Computed values

orthorhombic Pt<sub>5</sub>PdY<sub>2</sub> (Pbam, No. 55)
functional: DFT-r2SCAN
bulk resistivity times mean free path along the axis where the product is largest: 15.6 ×10⁻¹⁶ Ω m²

orthorhombic Co<sub>3</sub>Zr<sub>2</sub> (Immm, No. 71)
functional: DFT-r2SCAN
bulk resistivity times mean free path along the axis where the product is largest: 23.1 ×10⁻¹⁶ Ω m²

hexagonal SnY<sub>2</sub> (P-62m, No. 189)
functional: DFT-r2SCAN
bulk resistivity times mean free path along the axis where the product is largest: 114 ×10⁻¹⁶ Ω m²
spin polarisation of the current: 74 %

tetragonal Ga<sub>4</sub>Ru<sub>5</sub>Sc (P4/mmm, No. 123)
functional: DFT-r2SCAN
bulk resistivity times mean free path along the axis where the product is largest: 12.0 ×10⁻¹⁶ Ω m²
spin polarisation of the current: -1 %

MnFePd4Ga2 (P4/mmm)
functional: DFT-r2SCAN
bulk resistivity times mean free path along the axis where the product is largest: 11.3 ×10⁻¹⁶ Ω m²
spin polarisation of the current: 59 %

monoclinic Ni<sub>4</sub>Co<sub>2</sub>La<sub>3</sub> (C2/m, No. 12)
functional: DFT-r2SCAN
bulk resistivity times mean free path along the axis where the product is largest: 101 ×10⁻¹⁶ Ω m²

tetragonal Pt<sub>5</sub>Sc<sub>4</sub>Y (P4/mmm, No. 123)
functional: DFT-r2SCAN
bulk resistivity times mean free path along the axis where the product is largest: 34.3 ×10⁻¹⁶ Ω m²

monoclinic Pd<sub>2</sub>LaCa<sub>2</sub> (P2<sub>1</sub>/m, No. 11)
functional: DFT-r2SCAN
bulk resistivity times mean free path along the axis where the product is largest: 41.4 ×10⁻¹⁶ Ω m²

tetragonal SnIn<sub>3</sub> (P4/mmm, No. 123)
functional: DFT-r2SCAN
bulk resistivity times mean free path along the axis where the product is largest: 8.24 ×10⁻¹⁶ Ω m²

tetragonal Bi<sub>2</sub>Ca<sub>4</sub>N (I4/mmm, No. 139)
functional: r2SCAN+rVV10
bulk resistivity times mean free path along the axis where the product is largest: 45.5 ×10⁻¹⁶ Ω m²

triclinic RuMn<sub>2</sub>CoN<sub>4</sub> (P1, No. 1)
functional: DFT-r2SCAN
bulk resistivity times mean free path along the axis where the product is largest: 43.6 ×10⁻¹⁶ Ω m²

hexagonal In<sub>3</sub>Ni<sub>2</sub>Y<sub>3</sub> (P-62m, No. 189)
functional: DFT-r2SCAN
bulk resistivity times mean free path along the axis where the product is largest: 31.5 ×10⁻¹⁶ Ω m²